When KTa30W4Sb4 (space group P4/mmm) is calculated with r²SCAN+rVV10, the bulk elastic modulus is 104 GPa.